{"formula": "wurtzite GaN", "sg": "P63mc", "case": "Ge on Ga's site next to Mn on Ga's site, in its lowest form at each charge", "xc": "HSE06 hybrid DFT", "remark": "not checked against measurements", "relaxation volume (charge 0) [Å³]": 2.9, "slope of the formation energy with tensile biaxial strain in the (001) plane (charge 0) [meV/%]": -62, "slope of the formation energy with tensile strain under uniaxial stress along [100] (charge 0, minimum over orientations) [meV/%]": -29, "slope of the formation energy with tensile strain under uniaxial stress along [100] (charge 0, maximum over orientations) [meV/%]": -17}
{"formula": "diamond cubic Si", "sg": "Fd-3m, no. 227", "case": "Al-Se pair (Al_Si–Se_Si), most stable configuration of each charge state", "xc": "r2SCAN meta-GGA", "relaxation volume (charge 0) [Å³]": 8.8, "slope of the formation energy with tensile biaxial strain in the (001) plane (charge 0) [meV/%]": -67, "slope of the formation energy with tensile strain under uniaxial stress along [110] (charge 0, minimum over orientations) [meV/%]": -50, "slope of the formation energy with tensile strain under uniaxial stress along [110] (charge 0, maximum over orientations) [meV/%]": -13}
{"formula": "C1 Ta2", "sg": "P-3m1, no. 164", "case": "Cl_i diffusion, resting configuration: Cl on an C site, C pushed out, highest-energy saddle for in-plane (001) diffusion, Cl bonded to 4 Ta and 1 C", "xc": "r2SCAN meta-GGA", "remark": "rough, from a coarse k-mesh", "relaxation volume [Å³]": 19.0}
{"formula": "ordered Hf0.5Zr0.5O2", "sg": "Pc, no. 7", "case": "F-Sr pair (F_O–Sr_Hf), ordered alloy, lowest-energy configuration for each charge state", "xc": "HSE06 hybrid DFT", "remark": "not checked against measurements", "relaxation volume (charge -1, Fermi level at the valence band top) [Å³]": 13.3, "relaxation volume (charge -1, Fermi level at the conduction band bottom) [Å³]": 11.6, "slope of the formation energy with tensile biaxial strain in the (001) plane (charge -1, Fermi level at the valence band top) [meV/%]": -223, "slope of the formation energy with tensile strain under uniaxial stress along [100] (charge -1, Fermi level at the valence band top) [meV/%]": -53}
{"formula": "Te1 Zn1", "sg": "F-43m, no. 216", "case": "tellurium–zinc divacancy (V_Te–V_Zn), most stable configuration of each charge state", "xc": "HSE06 hybrid DFT", "remark": "not checked against measurements", "relaxation volume (charge -2, Fermi level at the valence band top) [Å³]": -30.8, "relaxation volume (charge -2, Fermi level at the conduction band bottom) [Å³]": -65.8, "slope of the formation energy with tensile biaxial strain in the (001) plane (charge -2, Fermi level at the valence band top, minimum over orientations) [meV/%]": 62, "slope of the formation energy with tensile biaxial strain in the (001) plane (charge -2, Fermi level at the valence band top, maximum over orientations) [meV/%]": 130, "slope of the formation energy with tensile strain under uniaxial stress along [110] (charge -2, Fermi level at the valence band top, minimum over orientations) [meV/%]": 21, "slope of the formation energy with tensile strain under uniaxial stress along [110] (charge -2, Fermi level at the valence band top, maximum over orientations) [meV/%]": 96}
{"formula": "fcc Ni", "case": "Sn-vacancy complex (Sn_Ni–V_Ni), in the most stable geometry along its diffusion pathway", "xc": "DFT (PBEsol)", "remark": "the same calculation in RPBE missed its lab check", "relaxation volume [Å³]": 4.3}
{"formula": "β-Si3N4", "sg": "P63/m, no. 176", "case": "Al-Si pair (Al_Si–Si_N), most stable configuration of each charge state", "xc": "HSE06 hybrid DFT", "remark": "not checked against measurements", "relaxation volume (charge +2, Fermi level at the valence band top) [Å³]": 9.5, "relaxation volume (charge +2, Fermi level at the conduction band bottom) [Å³]": 13.9, "slope of the formation energy with tensile biaxial strain in the (001) plane (charge +2, Fermi level at the valence band top) [meV/%]": -371, "slope of the formation energy with tensile strain under uniaxial stress along [100] (charge +2, Fermi level at the valence band top, minimum over orientations) [meV/%]": -253, "slope of the formation energy with tensile strain under uniaxial stress along [100] (charge +2, Fermi level at the valence band top, maximum over orientations) [meV/%]": 88}
{"formula": "wurtzite ZnO", "sg": "P63mc, no. 186", "case": "Na-Na pair (Na_Zn–Na_Zn), most stable configuration of each charge state", "xc": "HSEsol", "remark": "the pair may not be bound; not checked against measurements", "relaxation volume (charge -2, Fermi level at the valence band top) [Å³]": 9.9, "relaxation volume (charge -2, Fermi level at the conduction band bottom) [Å³]": 5.2, "slope of the formation energy with tensile biaxial strain in the (001) plane (charge -2, Fermi level at the valence band top) [meV/%]": -119, "slope of the formation energy with tensile strain under uniaxial stress along [100] (charge -2, Fermi level at the valence band top, minimum over orientations) [meV/%]": -34, "slope of the formation energy with tensile strain under uniaxial stress along [100] (charge -2, Fermi level at the valence band top, maximum over orientations) [meV/%]": -32}
{"formula": "w-AlN", "case": "C-Hf pair (C_N–Hf_Al), most stable configuration of each charge state", "xc": "HSE06 hybrid DFT", "remark": "not checked against measurements", "relaxation volume (charge +1, Fermi level at the valence band top) [Å³]": 10.8, "relaxation volume (charge +1, Fermi level at the conduction band bottom) [Å³]": 17.8, "slope of the formation energy with tensile biaxial strain in the (001) plane (charge +1, Fermi level at the valence band top) [meV/%]": -231, "slope of the formation energy with tensile strain under uniaxial stress along [100] (charge +1, Fermi level at the valence band top) [meV/%]": -82}
{"formula": "zincblende GaP", "sg": "F-43m, no. 216", "case": "substitutional Rh on the Ga site, most stable configuration of each charge state", "xc": "r2SCAN meta-GGA", "remark": "the spin is unsure; not checked against measurements", "relaxation volume (charge 0) [Å³]": -5.4, "slope of the formation energy with tensile biaxial strain in the (001) plane (charge 0, minimum over orientations) [meV/%]": -46, "slope of the formation energy with tensile biaxial strain in the (001) plane (charge 0, maximum over orientations) [meV/%]": 74, "slope of the formation energy with tensile strain under uniaxial stress along [110] (charge 0, minimum over orientations) [meV/%]": -95, "slope of the formation energy with tensile strain under uniaxial stress along [110] (charge 0, maximum over orientations) [meV/%]": 50}
{"formula": "ZrSiO4", "sg": "I41/amd", "case": "P on Si's site next to interstitial H, in its lowest form at each charge", "xc": "DD-r2SCAN", "remark": "the pair may not be bound; not checked against measurements", "relaxation volume (charge +2, Fermi level at the valence band top) [Å³]": 1.1, "relaxation volume (charge +2, Fermi level at the conduction band bottom) [Å³]": 9.7, "slope of the formation energy with tensile biaxial strain in the (001) plane (charge +2, Fermi level at the valence band top) [meV/%]": -64, "slope of the formation energy with tensile strain under uniaxial stress along [100] (charge +2, Fermi level at the valence band top, minimum over orientations) [meV/%]": -62, "slope of the formation energy with tensile strain under uniaxial stress along [100] (charge +2, Fermi level at the valence band top, maximum over orientations) [meV/%]": 1}
{"formula": "MoP", "sg": "P-6m2", "case": "interstitial F, most stable site, F next to 3 Mo and 6 P", "xc": "r2SCAN meta-GGA", "remark": "rough, from a coarse k-mesh", "relaxation volume [Å³]": 10.7}
{"formula": "Al3 Ta1", "sg": "I4/mmm, no. 139", "case": "N-vacancy pair (N_i–V_Al), D0_22 phase, vacant Al 4d site", "xc": "r2SCAN meta-GGA", "relaxation volume (256-site supercell) [Å³]": 3.7, "distance from the defect atom to the nearest Al atom [Å]": 1.92, "distance from the N defect atom to the center of the vacant site [Å]": 2.24, "Bader charge of the N defect atom [e]": -2.38}
{"formula": "baddeleyite-type HfO2", "case": "Sr-Cu pair (Sr_Hf–Cu_i), most stable configuration of each charge state", "xc": "HSE06 hybrid DFT", "remark": "not checked against measurements", "relaxation volume (charge -1, Fermi level at the valence band top) [Å³]": 16.9, "relaxation volume (charge -1, Fermi level at the conduction band bottom) [Å³]": 16.9, "slope of the formation energy with tensile biaxial strain in the (001) plane (charge -1, Fermi level at the valence band top) [meV/%]": -412, "slope of the formation energy with tensile strain under uniaxial stress along [100] (charge -1, Fermi level at the valence band top) [meV/%]": -150}
{"formula": "Si2 V1", "sg": "P6222, no. 180", "case": "C_i diffusion, highest saddle point along the three-dimensional migration path, C adjacent to 2 Si and 2 V", "xc": "r2SCAN meta-GGA", "remark": "rough, from a coarse k-mesh", "relaxation volume [Å³]": 11.5}
{"formula": "cubic Sc2O3", "case": "Zr-Zr pair (Zr_Sc–Zr_Sc), most stable configuration of each charge state", "xc": "DD-r2SCAN", "remark": "the pair may not be bound; not checked against measurements", "relaxation volume (charge +2, Fermi level at the valence band top) [Å³]": 4.2, "relaxation volume (charge +2, Fermi level at the conduction band bottom) [Å³]": 6.9, "slope of the formation energy with tensile biaxial strain in the (001) plane (charge +2, Fermi level at the valence band top, minimum over orientations) [meV/%]": -59, "slope of the formation energy with tensile biaxial strain in the (001) plane (charge +2, Fermi level at the valence band top, maximum over orientations) [meV/%]": -53, "slope of the formation energy with tensile strain under uniaxial stress along [110] (charge +2, Fermi level at the valence band top, minimum over orientations) [meV/%]": -25, "slope of the formation energy with tensile strain under uniaxial stress along [110] (charge +2, Fermi level at the valence band top, maximum over orientations) [meV/%]": -19}